DFT results

CsSc9Ir8Pt4Al5Te2 in P3m1 | r2SCAN | energy of formation -1.13 eV/atom